Relaxed structures from a DFT study of an extra Cl atom in amorphous Ru72B28

They can include metastable forms, forms that only their symmetry keeps from distorting, and reference structures, such as a clean host or a free molecule. Many lattices were held, and may come from another functional. Learned potentials proposed many of the starting structures, and made any amorphous part.

A cell of the glass with one added Cl atom (30 B, 1 Cl and 78 Ru atoms), relaxed in r2SCAN:
109
Lattice="10.6971 -0.0235 -0.1203 -0.0223 11.1491 0.125 -0.1191 0.1238 10.6524" pbc="T T T"
B 2.305 7.954 0.194
B 1.698 1.884 0.262
Ru 8.126 3.879 0.535
B 7.719 9.06 0.499
Ru 0.799 9.47 0.511
B 2.555 0.426 0.741
Ru 7.486 1.512 0.785
Ru 1.342 3.845 0.941
B 4.507 5.949 0.968
Ru 6.197 7.662 1.007
Ru 10.184 5.375 1.106
B 7.744 6.022 1.182
Ru 9.158 10.73 1.223
Ru 5.632 3.184 1.329
B 5.027 9.41 1.363
Ru 5.052 0.41 1.479
Ru 8.927 7.761 1.662
Ru 0.655 0.753 1.829
Ru 3.231 2.371 1.783
Ru 1.169 7.131 1.919
Ru 3.709 7.764 1.88
Ru 9.877 3.067 2.229
Ru 3.173 5.038 2.361
Ru 7.051 9.823 2.367
Ru 2.612 10.246 2.447
Ru 5.896 5.46 2.586
B 0.715 9.023 2.615
B 6.075 1.733 2.908
Ru 8.645 5.497 3.096
Ru 8.26 0.979 3.232
B 10.476 1.232 3.522
Ru 7.4 3.422 3.459
Ru 0.548 4.914 3.619
B 8.641 8.78 3.587
Ru 4.738 9.423 3.578
B 2.206 6.327 3.747
Ru 6.866 7.558 3.744
Ru 10.218 10.219 3.707
B 6.053 11.166 3.71
Ru 1.576 2.58 3.817
Ru 4.817 3.391 3.822
Ru 3.999 0.928 3.872
Ru 10.344 7.472 3.98
Ru 2.108 8.306 4.225
Ru 4.334 6.898 4.362
Ru 9.747 2.823 4.709
Cl 2.173 10.944 4.693
Ru 7.637 10.131 4.912
Ru 2.862 4.603 5.007
Ru 6.29 1.574 5.144
B 7.932 6.352 5.115
Ru 6.134 5.314 5.177
B 3.165 2.468 5.329
Ru 9.646 5.371 5.531
B 4.073 8.764 5.513
Ru 0.461 0.795 5.704
B 9.622 10.277 5.759
Ru 1.181 6.426 5.935
Ru 8.692 8.109 5.943
B 4.33 1.245 5.984
Ru 5.314 10.391 5.976
Ru 7.703 3.495 6.099
B 4.258 5.611 6.18
Ru 0.56 8.925 6.212
Ru 8.502 0.917 6.274
Ru 1.083 3.372 6.401
Ru 5.994 7.796 6.41
Ru 4.836 3.345 6.691
Ru 2.749 10.111 6.72
B 9.684 3.566 6.809
Ru 3.439 7.43 7.033
Ru 2.76 1.588 7.355
Ru 7.847 5.989 7.387
B 6.978 2.177 7.539
Ru 7.214 9.912 7.591
Ru 2.679 4.972 7.706
B 6.665 4.205 7.782
Ru 9.985 10.387 7.844
Ru 10.291 1.757 7.895
Ru 5.339 0.82 7.952
Ru 5.29 5.8 8.013
Ru 10.333 7.448 7.991
B 8.324 8.1 8.023
Ru -0.053 5.032 8.123
B 1.689 6.79 8.075
Ru 4.737 9.377 8.256
B 3.746 3.227 8.534
Ru 8.536 3.548 8.698
Ru 1.747 8.844 8.719
B 3.222 10.939 8.662
Ru 8.068 0.89 8.945
Ru 1.498 3.184 9.14
Ru 6.565 7.737 9.115
Ru 1.278 0.457 9.394
Ru 5.883 3.09 9.37
Ru 8.679 6.235 9.811
Ru 3.985 7.261 9.841
Ru 9.068 8.993 9.809
Ru 3.676 1.593 9.934
B 10.195 4.283 9.985
B 9.946 10.997 9.955
Ru 1.395 6.187 10.104
B 5.786 1.141 10.186
Ru 6.092 10.225 10.236
Ru 9.94 2.017 10.446
Ru 3.609 4.388 10.413
Ru 6.057 5.496 10.467
B 10.398 7.511 10.512
Ru 3.322 9.938 10.61

A cell of the glass after its guest was taken out (30 B and 78 Ru atoms), relaxed in r2SCAN:
108
Lattice="10.6971 -0.0235 -0.1203 -0.0223 11.1491 0.125 -0.1191 0.1238 10.6524" pbc="T T T"
B 2.295 7.954 0.152
B 1.722 1.903 0.277
Ru 8.112 3.855 0.535
B 7.689 9.069 0.468
Ru 0.801 9.463 0.479
B 2.592 0.449 0.768
Ru 7.5 1.468 0.819
Ru 1.353 3.857 0.963
B 4.52 5.953 0.977
Ru 6.189 7.657 1.026
Ru 10.156 5.353 1.123
B 7.746 6.003 1.183
B 5.012 9.402 1.333
Ru 9.217 10.676 1.284
Ru 5.639 3.155 1.357
Ru 4.986 0.381 1.537
Ru 8.904 7.771 1.657
Ru 3.682 7.767 1.845
Ru 0.687 0.807 1.87
Ru 3.229 2.37 1.859
Ru 1.169 7.104 1.909
Ru 9.902 3.049 2.236
Ru 3.18 5.061 2.389
Ru 7.045 9.837 2.366
Ru 2.534 10.239 2.473
Ru 5.903 5.439 2.588
B 0.727 8.984 2.585
B 6.011 1.696 2.945
Ru 8.619 5.501 3.122
Ru 8.346 0.961 3.244
Ru 7.415 3.392 3.446
Ru 4.675 9.44 3.543
B 10.576 1.197 3.639
Ru 0.55 4.921 3.647
B 8.708 8.835 3.552
Ru 6.881 7.573 3.746
Ru 10.392 10.226 3.734
B 5.986 11.143 3.711
Ru 1.586 2.531 3.83
B 2.184 6.346 3.764
Ru 4.808 3.33 3.85
Ru 3.807 0.783 3.995
Ru 10.362 7.494 3.975
Ru 2.138 8.373 4.224
Ru 4.328 6.885 4.322
Ru 9.766 2.811 4.723
Ru 7.704 10.138 4.887
Ru 2.869 4.581 5.017
Ru 6.272 1.532 5.109
Ru 6.126 5.301 5.172
B 7.913 6.374 5.151
B 3.098 2.388 5.354
B 4.052 8.789 5.443
Ru 9.635 5.38 5.537
B 9.681 10.31 5.746
Ru 0.599 0.772 5.783
Ru 1.178 6.441 5.92
Ru 8.707 8.124 5.949
Ru 5.361 10.365 5.947
B 4.257 1.144 6.007
Ru 7.69 3.478 6.094
Ru 8.545 0.925 6.237
B 4.253 5.635 6.166
Ru 0.599 8.988 6.157
Ru 1.082 3.37 6.395
Ru 6.008 7.784 6.413
Ru 2.776 10.267 6.431
Ru 4.848 3.314 6.692
B 9.671 3.58 6.806
Ru 3.42 7.487 6.964
Ru 2.754 1.597 7.414
Ru 7.835 5.989 7.396
B 6.957 2.156 7.527
Ru 7.231 9.906 7.593
Ru 2.678 5.008 7.7
B 6.649 4.198 7.772
Ru 10.001 10.404 7.849
Ru 10.296 1.77 7.9
Ru 5.326 0.812 7.962
Ru 5.275 5.8 7.998
Ru 10.376 7.471 7.956
B 8.334 8.091 8.025
Ru -0.061 5.041 8.123
B 1.722 6.841 8.074
Ru 4.691 9.384 8.21
B 3.759 3.263 8.546
B 3.083 10.87 8.541
Ru 1.783 8.956 8.633
Ru 8.531 3.544 8.698
Ru 8.062 0.902 8.935
Ru 6.549 7.745 9.109
Ru 1.498 3.218 9.157
Ru 1.266 0.484 9.422
Ru 5.898 3.076 9.383
Ru 8.712 6.258 9.812
Ru 3.985 7.251 9.844
Ru 9.066 8.994 9.808
Ru 3.67 1.617 9.956
B 10.191 4.279 9.985
B 9.933 10.997 9.971
Ru 1.373 6.185 10.096
B 5.766 1.149 10.236
Ru 6.04 10.239 10.228
Ru 3.618 4.386 10.433
Ru 9.931 1.999 10.461
Ru 6.059 5.498 10.466
B 10.411 7.525 10.515
Ru 3.295 9.943 10.589

A cell of the glass with one added Cl atom (30 B, 1 Cl and 78 Ru atoms), relaxed in r2SCAN:
109
Lattice="10.6971 -0.0235 -0.1203 -0.0223 11.1491 0.125 -0.1191 0.1238 10.6524" pbc="T T T"
Ru 9.971 1.926 -0.088
B 10.528 7.177 0.013
Ru 3.339 9.819 0.084
B 1.643 1.606 0.231
B 2.181 7.964 0.246
Ru 0.456 9.237 0.188
B 7.908 10.793 0.41
Ru 8.226 3.838 0.704
B 4.611 5.996 0.788
Ru 6.24 7.629 0.848
B 2.821 0.417 1.032
Ru 1.351 3.653 0.969
Ru 7.663 1.459 1.248
Ru 5.704 3.071 1.194
Ru 10.279 5.329 1.157
B 7.691 5.973 1.151
B 5.051 9.317 1.294
Ru 5.015 0.373 1.46
Ru 8.951 7.631 1.605
Ru 3.39 2.483 1.709
Ru 3.662 7.681 1.718
Ru 9.67 10.815 1.69
Ru 1.056 7.291 2.135
Ru 1.198 1.143 2.248
Ru 3.201 5.096 2.221
Ru 7.031 9.846 2.219
Ru 5.915 5.385 2.428
Ru 2.041 9.838 2.381
Ru 9.951 3.126 2.457
B -0.035 9.008 2.478
B 5.663 1.739 2.971
Ru 8.595 5.378 3.049
B 8.914 9.272 3.067
Ru 7.324 3.214 3.324
B 10.184 1.042 3.374
Ru 4.508 9.472 3.397
Ru 7.033 7.474 3.543
Ru 1.832 3.18 3.628
B 2.402 6.457 3.6
B 5.91 11.08 3.627
Ru 8.205 0.587 3.673
Ru 0.535 5.254 3.723
Ru 3.593 0.809 3.818
Ru 4.589 3.476 3.806
Ru 9.779 7.5 4.098
Ru 4.457 6.868 4.165
Ru -0.06 10.151 4.225
B 2.079 10.49 4.402
Ru 2.156 8.341 4.533
Ru 9.722 2.584 4.835
Ru 6.409 5.26 4.91
Ru 7.835 9.501 4.928
Ru 6.003 1.573 5.039
Ru 1.274 1.165 5.12
Ru 2.778 4.99 5.239
B 7.977 6.731 5.292
B 2.949 2.724 5.391
B 4.214 8.706 5.413
Ru 9.508 5.174 5.478
Ru 5.608 10.254 5.746
B 4.061 1.243 5.835
Ru 7.647 3.392 6.05
B 4.655 5.615 5.994
Ru 0.853 6.552 6.239
Ru 8.052 0.723 6.314
Ru 6.062 7.623 6.284
Ru 2.996 10.465 6.337
Ru 0.937 3.453 6.411
Cl 10.334 11.179 6.396
Ru 4.755 3.431 6.526
Ru 9.101 8.097 6.544
Ru 0.772 8.969 6.52
Ru 3.378 7.275 6.819
B 9.601 3.552 6.928
Ru 2.677 1.708 7.378
Ru 7.782 5.825 7.39
B 6.796 2.188 7.509
Ru 7.238 9.662 7.635
Ru 5.249 0.666 7.673
B 6.571 4.111 7.723
Ru 2.492 4.922 7.838
Ru 9.979 1.654 7.944
Ru 4.728 9.206 7.963
Ru 5.079 5.588 8.102
Ru 10.481 5.087 8.178
B 1.903 6.868 8.313
Ru 9.795 10.096 8.338
B 8.441 7.875 8.444
B 3.677 3.206 8.502
Ru 2.18 9.118 8.548
B 3.145 11.016 8.6
Ru -0.016 7.673 8.669
Ru 8.4 3.543 8.765
Ru 6.425 7.582 8.979
Ru 7.724 0.9 9.102
Ru 5.67 2.994 9.231
Ru 1.283 3.073 9.166
Ru 1.139 0.443 9.28
Ru 3.845 7.36 9.719
Ru 8.658 6.229 9.829
Ru 3.599 1.451 9.875
B 10.101 4.211 10.085
Ru 5.872 10.203 10.074
Ru 8.293 9.114 10.214
B 9.542 11.06 10.183
Ru 3.635 4.446 10.307
Ru 1.5 6.059 10.268
B 5.895 1.236 10.389
Ru 6.144 5.322 10.399

A cell of the glass with one added Cl atom (30 B, 1 Cl and 78 Ru atoms), relaxed in r2SCAN:
109
Lattice="10.8599 0.0124 0.0647 0.0137 10.7329 0.0556 0.0645 0.054 10.8724" pbc="T T T"
B 3.431 0.623 0.082
Ru 2.779 6.629 0.105
Ru 10.742 10.292 0.213
Ru 6.478 2.742 0.413
Ru 4.829 4.972 0.431
B 1.894 10.484 0.373
Ru 10.318 2.495 0.525
Ru 0.288 7.764 0.665
Ru 3.666 2.604 0.813
B 1.493 3.173 0.835
Ru 8.534 4.343 1.023
Ru 0.327 4.934 0.994
Ru 6.887 6.566 1.26
B 8.417 2.159 1.54
B 6.419 4.508 1.744
B 3.419 8.038 1.686
Ru 5.61 8.852 1.676
Ru 8.997 9.007 1.738
B 3.208 5.187 1.846
Ru 6.922 0.417 2.004
Ru 1.458 1.366 1.987
Ru 4.056 0.258 2.164
B 5.377 1.989 2.181
Ru 1.879 9.358 2.225
Ru 9.668 0.588 2.294
Ru 9.365 6.543 2.319
Ru 1.831 6.665 2.568
Ru 4.592 6.64 2.716
B 0.1 8.219 2.771
Ru 1.991 3.88 2.88
Ru 4.652 3.937 2.97
B 7.427 5.378 2.952
Ru 7.322 3.035 3.149
Ru 10.301 3.136 3.077
B 0.118 5.268 3.11
B 3.193 2.096 3.164
B 3.875 8.841 3.276
Ru 7.067 7.498 3.696
B 0.34 1.193 3.799
B 9.179 8.026 3.909
B 7.186 0.993 4.035
Ru 5.685 9.881 4.08
Ru 8.239 9.882 4.113
Ru 2.324 0.277 4.282
Ru 5.037 1.601 4.289
Ru 10.846 9.754 4.329
Ru 8.863 5.121 4.443
B 8.914 3.146 4.642
Ru 10.857 6.998 4.587
Ru 2.288 8.285 4.646
Ru 6.021 5.409 4.713
Ru 3.226 5.5 4.763
Ru 9.31 1.241 5.032
Ru 4.789 7.699 5.038
Ru 0.744 4.478 5.076
Ru 2.824 2.859 5.206
Cl 6.109 3.18 5.485
B 1.633 6.505 5.831
Ru 7.007 0.607 6.079
Ru 0.679 1.541 6.053
Ru 8.626 7.306 6.104
Ru 4.208 10.113 6.201
B 10.162 5.679 6.318
Ru 6.713 8.895 6.33
B 2.814 0.937 6.359
B 8.141 5.093 6.355
B 4.519 6.096 6.511
Ru 1.455 9.785 6.502
Ru 9.547 9.699 6.648
Ru 9.541 3.566 6.683
B 0.993 3.406 6.829
Ru 4.492 4.047 6.802
Ru 3.145 7.807 7.146
Ru 0.157 7.419 7.217
B 5.343 7.513 7.208
Ru 2.074 5.174 7.423
Ru 6.548 5.755 7.363
Ru 6.968 3.055 7.609
Ru 9.032 1.292 7.692
Ru 5.222 1.093 7.949
Ru 2.71 2.503 7.858
Ru 9.146 5.759 8.23
Ru 0.259 0.059 8.411
Ru 5.117 9.247 8.446
Ru 2.908 10.628 8.489
Ru 7.471 10.207 8.562
Ru 7.425 7.669 8.682
Ru 0.309 3.513 8.787
Ru 4.283 5.776 8.803
B 2.376 6.756 8.819
B 6.915 1.701 9.25
Ru 9.664 8.86 9.205
Ru 4.965 3.365 9.322
B 3.552 7.984 9.288
Ru 1.416 8.664 9.348
Ru 8.66 3.271 9.419
B 3.83 1.625 9.543
Ru 0.567 6.09 9.515
B 10.231 1.576 9.577
Ru 6.983 5.209 9.864
Ru 2.471 4.239 10.003
Ru 1.682 1.624 10.094
B 9.842 4.812 10.177
Ru 5.457 7.456 10.366
Ru 5.68 0.283 10.491
Ru 8.399 0.849 10.594
Ru 9.041 6.844 10.62
Ru 7.486 9.056 10.796
Ru 3.625 9.333 10.886

A cell of the glass after its guest was taken out (30 B and 78 Ru atoms), relaxed in r2SCAN:
108
Lattice="10.8599 0.0124 0.0647 0.0137 10.7329 0.0556 0.0645 0.054 10.8724" pbc="T T T"
Ru 2.814 6.633 0.112
B 3.48 0.682 0.172
Ru 10.764 10.308 0.223
Ru 6.524 2.755 0.392
Ru 4.851 4.947 0.417
B 1.925 10.522 0.425
Ru 10.323 2.55 0.503
Ru 0.293 7.783 0.657
B 1.512 3.196 0.824
Ru 3.662 2.665 0.881
Ru 8.53 4.377 1.021
Ru 0.332 4.979 1.008
Ru 6.88 6.591 1.243
B 8.425 2.2 1.522
B 3.427 8.068 1.689
Ru 5.654 8.91 1.651
Ru 8.97 9.045 1.702
B 6.4 4.505 1.779
B 3.256 5.193 1.867
Ru 6.91 0.502 2.011
Ru 1.442 1.4 1.998
Ru 1.899 9.383 2.248
Ru 4.08 0.338 2.257
Ru 9.664 0.635 2.281
Ru 9.362 6.602 2.345
Ru 1.835 6.687 2.572
Ru 4.6 6.68 2.672
B 5.476 1.904 2.786
B 0.111 8.254 2.756
Ru 1.986 3.914 2.866
B 7.471 5.441 2.916
Ru 10.21 3.227 3.099
Ru 4.656 3.906 3.073
B 0.121 5.317 3.123
B 3.242 2.142 3.202
Ru 7.326 3.122 3.201
B 3.917 8.861 3.271
Ru 7.119 7.508 3.743
B 0.317 1.284 3.785
B 6.799 1.164 4.016
B 9.168 8.138 3.963
Ru 5.697 9.922 4.096
Ru 8.254 9.998 4.052
Ru 2.272 0.342 4.319
Ru 10.864 9.785 4.308
Ru 8.822 5.258 4.513
Ru 10.848 7.068 4.6
B 8.781 3.25 4.737
Ru 6.029 5.337 4.691
Ru 2.338 8.305 4.672
Ru 4.871 1.625 4.844
Ru 3.272 5.511 4.785
Ru 9.345 1.324 4.98
Ru 4.847 7.681 5.036
Ru 0.668 4.539 5.088
Ru 2.658 2.886 5.218
B 7.439 4.185 5.779
B 1.632 6.507 5.826
Ru 7.075 0.649 6.006
Ru 0.606 1.468 6.143
Ru 8.638 7.281 6.219
Ru 4.148 10.015 6.179
B 2.892 0.963 6.343
Ru 6.751 8.918 6.307
B 10.224 5.72 6.355
B 4.649 5.95 6.452
Ru 1.48 9.76 6.542
Ru 4.584 3.821 6.648
Ru 9.54 9.705 6.614
Ru 9.424 3.648 6.719
B 0.996 3.37 6.792
Ru 3.219 7.667 7.122
B 5.46 7.386 7.205
Ru 0.172 7.451 7.24
Ru 6.677 5.581 7.263
Ru 6.927 2.906 7.395
Ru 2.087 5.128 7.431
Ru 9.062 1.308 7.66
Ru 5.171 1.093 7.795
Ru 2.739 2.485 7.874
Ru 9.189 5.761 8.233
Ru 0.274 0.061 8.449
Ru 5.135 9.226 8.395
Ru 7.493 10.19 8.497
Ru 2.911 10.602 8.489
Ru 7.436 7.6 8.624
Ru 4.382 5.702 8.727
Ru 0.295 3.494 8.758
B 2.453 6.688 8.837
B 6.909 1.64 9.191
Ru 9.662 8.877 9.187
Ru 5.024 3.299 9.269
B 3.55 8.024 9.27
Ru 8.576 3.267 9.352
Ru 1.448 8.634 9.351
Ru 0.597 6.066 9.508
B 3.871 1.585 9.553
B 10.22 1.594 9.58
Ru 6.983 5.253 9.842
Ru 2.503 4.244 9.974
Ru 1.715 1.621 10.109
B 9.87 4.747 10.192
Ru 5.441 7.451 10.335
Ru 5.676 0.332 10.439
Ru 8.399 0.845 10.584
Ru 9.06 6.846 10.608
Ru 7.485 9.03 10.728
Ru 3.645 9.376 10.905

A cell of the glass with one added Cl atom (30 B, 1 Cl and 78 Ru atoms), relaxed in r2SCAN:
109
Lattice="10.8599 0.0124 0.0647 0.0137 10.7329 0.0556 0.0645 0.054 10.8724" pbc="T T T"
B 3.434 0.639 0.132
Ru 2.873 6.655 0.124
Ru 10.758 10.284 0.217
B 1.911 10.409 0.222
Ru 6.523 2.753 0.439
Ru 4.927 4.994 0.44
Ru 10.357 2.519 0.51
Ru 0.318 7.764 0.69
Ru 3.704 2.635 0.793
B 1.536 3.211 0.785
Ru 8.567 4.36 1.004
Ru 0.368 4.966 0.99
Ru 6.938 6.587 1.268
B 8.473 2.199 1.568
B 3.473 8.098 1.695
Ru 5.706 8.894 1.687
Ru 9.021 8.983 1.743
B 6.473 4.534 1.784
B 3.255 5.192 1.821
Ru 6.955 0.504 2.022
Ru 1.469 1.413 1.963
B 5.403 2.053 2.146
Ru 4.092 0.3 2.195
Ru 1.913 9.404 2.194
Ru 9.706 0.601 2.277
Ru 9.402 6.509 2.377
Ru 1.862 6.702 2.555
Ru 4.59 6.671 2.695
Ru 2.006 3.911 2.847
B 0.144 8.243 2.779
Ru 4.667 3.945 2.973
B 7.502 5.408 2.961
Ru 10.268 3.222 3.07
B 0.22 5.302 3.118
B 3.217 2.123 3.167
Ru 7.401 3.12 3.197
B 3.918 8.896 3.281
Ru 7.11 7.505 3.725
B 0.318 1.265 3.79
B 9.208 8.043 3.93
B 7.216 1.04 4.054
Ru 5.735 9.908 4.095
Ru 8.266 9.916 4.071
Ru 2.267 0.318 4.249
Ru 10.853 9.779 4.298
Ru 5.093 1.615 4.352
Ru 8.758 5.317 4.645
Ru 10.89 7.014 4.605
Ru 2.314 8.331 4.621
B 9.041 3.34 4.738
Ru 3.207 5.527 4.731
Ru 5.971 5.459 4.672
Ru 9.265 1.34 4.998
Ru 0.652 4.459 5.077
Ru 4.793 7.743 5.07
Ru 2.79 2.915 5.164
Cl 6.307 3.277 5.429
B 1.706 6.584 5.841
Ru 7.022 0.593 6.079
Ru 0.599 1.651 6.071
Ru 8.722 7.39 6.219
Ru 4.239 10.297 6.189
B 4.139 1.731 6.298
B 10.264 5.732 6.347
Ru 6.765 8.876 6.325
B 2.55 0.873 6.398
B 4.521 6.103 6.461
Ru 1.421 9.795 6.461
Ru 9.623 9.794 6.617
Ru 9.512 3.657 6.797
Ru 4.589 4.047 6.75
B 1.04 3.468 6.856
Ru 6.773 5.726 7.115
B 5.428 7.438 7.234
Ru 3.095 7.914 7.174
Ru 0.26 7.454 7.263
Ru 2.165 5.222 7.393
Ru 6.997 3.097 7.62
Ru 9.049 1.333 7.673
Ru 2.765 2.509 7.868
Ru 5.27 1.092 8.013
Ru 9.224 5.806 8.207
Ru 0.289 0.087 8.428
Ru 5.167 9.227 8.428
Ru 7.528 10.222 8.548
Ru 2.939 10.603 8.496
Ru 7.481 7.64 8.646
Ru 4.468 5.823 8.687
Ru 0.38 3.577 8.801
B 2.492 6.73 8.847
Ru 9.702 8.872 9.173
B 6.975 1.716 9.266
Ru 5.025 3.402 9.331
B 3.617 8.005 9.299
Ru 8.73 3.301 9.391
Ru 1.46 8.668 9.403
B 10.264 1.623 9.549
Ru 0.64 6.121 9.518
B 3.877 1.624 9.579
Ru 7.03 5.24 9.756
Ru 2.568 4.276 9.974
Ru 1.713 1.637 10.094
B 9.902 4.842 10.187
Ru 5.518 7.469 10.376
Ru 5.724 0.302 10.561
Ru 8.436 0.868 10.596
Ru 9.084 6.855 10.627
Ru 7.538 9.057 10.761
Ru 3.71 9.356 10.903

A cell of the glass after its guest was taken out (30 B and 78 Ru atoms), relaxed in r2SCAN:
108
Lattice="10.8599 0.0124 0.0647 0.0137 10.7329 0.0556 0.0645 0.054 10.8724" pbc="T T T"
Ru 2.88 6.668 0.137
B 3.46 0.655 0.151
Ru 10.762 10.295 0.241
B 1.922 10.43 0.241
Ru 6.527 2.745 0.384
Ru 4.915 4.988 0.406
Ru 10.349 2.546 0.535
Ru 0.296 7.772 0.692
Ru 3.706 2.651 0.8
B 1.532 3.229 0.773
Ru 8.531 4.366 0.997
Ru 0.332 4.988 1.002
Ru 6.928 6.581 1.265
B 8.452 2.229 1.591
B 3.468 8.118 1.709
Ru 5.739 8.92 1.686
B 6.427 4.532 1.776
B 3.237 5.211 1.811
Ru 8.996 8.999 1.792
Ru 6.948 0.574 2.037
Ru 1.458 1.426 1.965
Ru 4.098 0.334 2.221
B 5.402 2.106 2.183
Ru 1.913 9.414 2.199
Ru 9.703 0.64 2.296
Ru 9.367 6.499 2.419
Ru 1.843 6.71 2.56
Ru 4.593 6.69 2.683
Ru 1.975 3.929 2.844
B 0.133 8.249 2.781
Ru 4.641 3.976 2.996
B 7.476 5.413 2.968
B 0.184 5.296 3.139
B 3.215 2.15 3.156
Ru 7.275 3.151 3.22
Ru 10.118 3.266 3.165
B 3.933 8.91 3.284
B 0.3 1.361 3.796
Ru 7.125 7.545 3.753
B 9.207 8.091 3.96
B 7.174 1.143 4.099
Ru 5.732 9.958 4.097
Ru 8.258 9.985 4.09
Ru 2.257 0.353 4.254
Ru 10.855 9.792 4.281
Ru 5.111 1.73 4.413
Ru 10.873 7.016 4.621
Ru 2.321 8.331 4.63
Ru 8.656 5.275 4.708
Ru 5.946 5.418 4.653
Ru 3.243 5.54 4.735
B 8.619 3.266 4.848
Ru 9.282 1.347 5.029
Ru 0.664 4.475 5.088
Ru 4.817 7.746 5.075
Ru 2.767 2.928 5.155
B 1.713 6.573 5.834
Ru 6.995 0.692 6.077
Ru 0.604 1.64 6.098
Ru 8.72 7.362 6.241
Ru 4.244 10.295 6.182
B 4.227 1.766 6.301
B 10.241 5.708 6.349
Ru 6.785 8.934 6.314
B 2.595 0.896 6.377
B 4.68 6.014 6.403
Ru 1.443 9.804 6.468
Ru 4.727 3.901 6.604
Ru 9.647 9.748 6.619
B 1.079 3.457 6.843
Ru 9.469 3.633 6.777
Ru 6.879 5.57 7.045
B 5.548 7.362 7.189
Ru 3.103 7.886 7.16
Ru 0.273 7.433 7.269
Ru 6.981 2.964 7.434
Ru 2.166 5.209 7.404
Ru 9.071 1.302 7.68
Ru 2.816 2.501 7.86
Ru 5.254 1.043 8.048
Ru 9.247 5.772 8.237
Ru 0.293 0.067 8.448
Ru 5.18 9.189 8.397
Ru 7.543 10.182 8.537
Ru 2.938 10.585 8.497
Ru 4.511 5.804 8.584
Ru 7.484 7.593 8.606
Ru 0.377 3.558 8.782
B 2.536 6.71 8.849
B 7.015 1.689 9.178
Ru 9.712 8.85 9.182
Ru 8.683 3.295 9.332
Ru 5.066 3.398 9.261
B 3.625 8.014 9.291
Ru 1.478 8.647 9.42
Ru 0.673 6.098 9.524
B 3.898 1.648 9.604
B 10.272 1.628 9.571
Ru 7.031 5.253 9.768
Ru 2.594 4.284 9.958
Ru 1.725 1.649 10.092
B 9.911 4.793 10.191
Ru 5.512 7.464 10.365
Ru 5.765 0.279 10.554
Ru 8.441 0.857 10.6
Ru 9.1 6.831 10.651
Ru 7.564 9.008 10.746
Ru 3.722 9.374 10.915

A cell of the glass after its guest was taken out (30 B and 78 Ru atoms), relaxed in r2SCAN:
108
Lattice="10.8599 0.0124 0.0647 0.0137 10.7329 0.0556 0.0645 0.054 10.8724" pbc="T T T"
Ru 2.912 6.658 0.122
B 3.452 0.647 0.158
Ru 10.773 10.269 0.238
B 1.928 10.406 0.216
Ru 6.538 2.719 0.334
Ru 4.962 4.98 0.436
Ru 10.366 2.524 0.556
Ru 0.311 7.755 0.682
Ru 3.74 2.644 0.756
B 1.541 3.209 0.768
Ru 8.522 4.315 1.037
Ru 0.342 4.971 0.965
Ru 6.949 6.566 1.279
B 8.453 2.211 1.617
B 3.515 8.114 1.682
Ru 5.778 8.905 1.686
B 6.435 4.502 1.828
B 3.245 5.186 1.804
Ru 1.522 1.378 1.935
Ru 9.053 8.989 1.855
Ru 6.965 0.589 2.016
Ru 4.136 0.334 2.209
B 5.435 2.112 2.174
Ru 1.949 9.393 2.186
Ru 9.744 0.688 2.351
Ru 9.389 6.412 2.479
Ru 1.862 6.702 2.539
Ru 4.611 6.676 2.674
Ru 1.961 3.904 2.828
B 0.153 8.242 2.773
Ru 4.632 3.947 2.993
B 7.543 5.368 2.982
Ru 10.011 3.429 3.123
B 0.273 5.302 3.127
B 3.221 2.131 3.155
B 3.954 8.896 3.266
Ru 7.261 3.128 3.379
Ru 7.134 7.561 3.736
B 0.302 1.461 3.752
B 9.223 8.08 3.958
B 7.167 1.089 4.065
Ru 5.754 9.954 4.087
Ru 2.267 0.338 4.239
Ru 8.306 9.996 4.159
Ru 10.881 9.783 4.269
Ru 5.095 1.711 4.414
Ru 5.959 5.387 4.612
Ru 10.892 7.003 4.622
Ru 2.337 8.324 4.621
Ru 3.235 5.54 4.732
Ru 8.603 5.209 4.82
Ru 9.182 1.603 4.917
Ru 2.753 2.926 5.141
Ru 0.633 4.438 5.074
Ru 4.829 7.747 5.061
B 7.835 3.252 5.448
B 1.734 6.585 5.838
Ru 0.55 1.625 6.027
Ru 7.023 0.728 6.072
Ru 8.725 7.371 6.214
Ru 4.24 10.307 6.172
B 4.202 1.768 6.295
B 10.26 5.721 6.344
Ru 6.789 8.949 6.316
B 2.574 0.904 6.357
B 4.679 6.026 6.389
Ru 1.456 9.815 6.455
Ru 4.7 3.921 6.596
Ru 9.664 9.778 6.586
B 1.071 3.424 6.837
Ru 9.513 3.655 6.775
Ru 6.855 5.644 7.007
Ru 0.282 7.449 7.25
B 5.514 7.398 7.192
Ru 3.123 7.886 7.155
Ru 6.995 3.035 7.442
Ru 2.155 5.207 7.396
Ru 9.072 1.321 7.609
Ru 2.806 2.506 7.853
Ru 5.282 1.088 8.038
Ru 9.254 5.792 8.242
Ru 0.263 0.072 8.438
Ru 5.176 9.225 8.396
Ru 2.941 10.606 8.494
Ru 4.505 5.807 8.584
Ru 7.48 7.613 8.593
Ru 7.531 10.199 8.553
Ru 0.377 3.568 8.788
B 2.529 6.721 8.839
B 7.056 1.657 9.181
Ru 9.722 8.835 9.153
Ru 8.69 3.269 9.337
Ru 5.016 3.413 9.266
B 3.654 7.996 9.288
Ru 1.489 8.653 9.403
Ru 0.669 6.108 9.516
B 3.893 1.627 9.592
B 10.279 1.643 9.56
Ru 7.011 5.228 9.694
Ru 2.562 4.287 9.959
Ru 1.717 1.641 10.08
B 9.876 4.796 10.19
Ru 5.55 7.445 10.353
Ru 5.816 0.238 10.524
Ru 8.466 0.829 10.607
Ru 9.116 6.817 10.678
Ru 7.617 8.984 10.758
Ru 3.747 9.375 10.889
